Calculated properties

crystal	space group	theory	result
AcCuUS5	C2/c	r2SCAN+rVV10	electron occupation of the 3d subshell per copper atom 9.7; copper 3d band centre (filled states only, valence band top at zero) -1.84 eV; electron occupation of the 6d subshell per actinium atom 1.7; electron occupation of the 5f subshell per actinium atom 0.4; actinium 5f band centre (filled states only, valence band top at zero) -2.69 eV; electron occupation of the 6d subshell per uranium atom 2.8
Fr2CuMnS4	Fddd	r2SCAN+rVV10	electron occupation of the 3d subshell per copper atom 9.5; copper 3d band centre (filled states only, valence band top at zero) -2.59 eV; electron occupation of the 3d subshell per manganese atom 5.4; manganese 3d band centre (filled states only, valence band top at zero) -3.24 eV; electron occupation of the 3p subshell per sulfur atom 4.8; sulfur 3p band centre (filled states only, valence band top at zero) -2.82 eV